Computed values

rock-salt SnAs in Fm-3m, averaged over orientations, single crystal with fully diffuse surfaces
functional: PBEsol + a Boltzmann size-effect model
remark: not checked against measurements; its bulk resistivity comes from a calculation that missed its lab check; the phonons aren't converged
square-wire resistivity at 295 K (5 nm wide): 27.4 μΩ cm
square-wire resistivity at 295 K (10 nm wide): 17.1 μΩ cm
square-wire resistivity at 295 K (20 nm wide): 12.0 μΩ cm
square-wire resistivity at 295 K (50 nm wide): 9.10 μΩ cm